Simulation summary

Within HSE06, Ge migration by the interstitial mechanism in ZnTe (zinc-blende, charge 0) (remark: The lowest form's or the saddle's largest moves, in the smaller cell and then in HSE06, add up to over 0.8 Å, so HSE06's value is less sure; this method missed its lab check) is found to have a migration barrier (in all three dimensions) of 0.44 eV.

Interstitial tungsten in N3 Sc1 W1 (R3c) was studied in r²SCAN with HSE06 band edges (remark: further charges may be stable), where its transition level above valence band (+2/+1) equals 2.43 eV, its transition level below conduction band (+2/+1) equals 0.01 eV, its transition level above valence band (+1/0) equals 2.44 eV and its transition level below conduction band (+1/0) equals 0.00 eV.